Computed values

| Compound | Case | Functional | Remark | Result |
|---|---|---|---|---|
| amorphous-phase In2O3 | O atom (bonded to 4 In at 2.11 to 2.26 Å) (the lower in coupling of 2 such), melt-quench model no. 6, without defects | r²SCAN | such values missed their lab check; a learned potential made the glass | ¹⁷O quadrupole coupling constant (C_Q) -1.83 MHz; asymmetry ηQ of the quadrupole coupling tensor 0.57 |
| amorphous indium gallium zinc oxide with an atomic ratio of In:Ga:Zn = 2:1:1 | O atom (neighbours Ga at 1.87 Å (which has 5 O), In at 2.08 Å (4 O), In at 2.21 Å (5 O); 1.61 Å from the defect) at an O vacancy (charge +2; the missing O was bonded to 2 In, 1 Ga and 1 Zn; nearest metals In at 2.1 Å, Ga at 2.4 Å, In at 2.7 Å, Zn at 2.7 Å and In at 3.5 Å) | HSE06 on r2SCAN geometries | such values missed their lab check; a learned potential made the glass | ¹⁷O quadrupole coupling constant (C_Q) 5.03 MHz; asymmetry ηQ of the quadrupole coupling tensor 0.56 |
| amorphous indium gallium zinc oxide with an atomic ratio of In:Ga:Zn = 1:3:6 | O atom (bonded to 1 Ga and 3 Zn; 3.57 Å from the defect) at an O vacancy holding two H (charge +2; as one H on metal and a hydroxyl; the missing O was bonded to 1 Ga and 3 Zn; nearest metals Ga at 1.6 Å, Zn at 2.1 Å, Zn at 2.1 Å, Zn at 2.6 Å and In at 3.4 Å) | r²SCAN | such values missed their lab check; a learned potential made the glass | ¹⁷O quadrupole coupling constant (C_Q) -2.08 MHz; asymmetry ηQ of the quadrupole coupling tensor 0.37 |
| amorphous indium gallium zinc oxide with an atomic ratio of In:Ga:Zn = 2:1:3 | O atom (bonded to 1 In, 1 Ga and 1 Zn; 3.43 Å from the defect) at interstitial H (charge +1; as a hydroxyl; nearest metals In at 2.5 Å, In at 2.7 Å, In at 2.8 Å, Zn at 2.9 Å and Zn at 3.1 Å) | HSE06 on r2SCAN geometries | such values missed their lab check; a learned potential made the glass | ¹⁷O quadrupole coupling constant (C_Q) 4.76 MHz |